DFT results

## ordered Ge2.5Si0.5C [R3m]
GFN1-xTB (tight binding) results
D(E) averaged from about 0.4 eV below to about 0.4 eV above EF: 0.099 states/eV per atom